crystal, symmetry, case, theory, remark, ⁸⁹Y isotropic hyperfine coupling constant [MHz], axial component b of the ⁸⁹Y hyperfine tensor (where A∥ = a + 2b) [MHz]
cubic Y2O3, Ia-3, "Sb dopant on an Y site (SbY), charge -3, spin 1/2, on the Y site with 6 O at a mean 2.28 Å, about C2 symmetry, nucleus: Y with 6 O at 2.15 to 2.36 Å, 3.67 Å from the atom with the most spin, mean of 2 alike", HSE06, this charge is never the stable one; the isotropic part lacks core polarization, -2.80, -0.83
w-AlN, -, "Y–vacancy complex (YAl–VN), charge +2, spin 1/2, about Cs symmetry, nucleus: Y with 4 N at 2.14 to 2.83 Å, part of the defect, 3.16 Å from the atom with the most spin", HSE06, the isotropic part lacks core polarization, -94.5, -12.4